Computed values

With mBEEF, we obtain for TaNbAs2 (Pc) (remark: doubtful: it includes the strain energy of another functional's geometry) an energy of mixing ΔE_mix (reference states: NbAs and TaAs, both in space group I41md) of -1.965 meV atom⁻¹.